Calculated properties

formula	space group	system	method	remark	result
ScHf2Pt2	P4/mbm	Mg substituting for Sc, 1 in 6	r²SCAN+SOC	-	substitution energy 0.19 eV
tetragonal IrPtSn₄	P4/mmm	-	PET-MAD-S 1.6 (machine-learned potential)	-	volume 22.0 Å³/atom
cubic HgSnBi₂	Fm3̄m	-	DFT-r2SCAN	-	energy of formation 0.21 eV/atom
InSb₂Te₄	-	neutral Te antisite on the In site in a sheet, 28-atom supercell, elemental reference states	MS0	doubtful: it includes the strain energy of another functional's geometry	defect formation energy 1.02 eV